Simulation summary

structure with 4 atomic layers of bcc tantalum (110) sandwiched between fcc iridium (111) leads, listed from the bottom up, matched at 6:5:6 surface cells, strained by up to 0.9%, each crystal's close-packed rows turned from the last one's by 19° then 19°, the two leads twinned by r²SCAN + Landauer transport (remark: this method missed its lab check on sharp joins of pure metals; an idealized interface) → area-specific resistance 1.51 fΩ m², mean reflection coefficient for electrons 74.1 %, area-normalized Landauer conductance 0.4912 ×10¹⁵ S/m²